Computed values

r2SCAN+rVV10 predicts that a free-standing (100) slab of monoclinic (P21/c) ZrO2 with 6 cation layers (28 Å² surface cell, 2 H2O added to each of the top and bottom faces) (remark: not checked against measurements) has a surface stress f along the 5.23 Å cell axis (f > 0 for tension) of 0.53 N/m, a surface stress component perpendicular to the 5.23 Å axis (positive in tension) of -1.05 N/m and a magnitude of the surface stress fxy (x along the 5.23 Å cell edge) of 0.00 N/m.